Within DFT-LDA, BaMg2PNO8 (space group P3) (remark: doubtful: the cell and its end members may not have kept one structure) is found to have an energy of mixing ΔE_mix (reference states: BaMg₂P₂O₈ and BaMg₂N₂O₈, both in space group P3̄) of 14.67 meV/atom.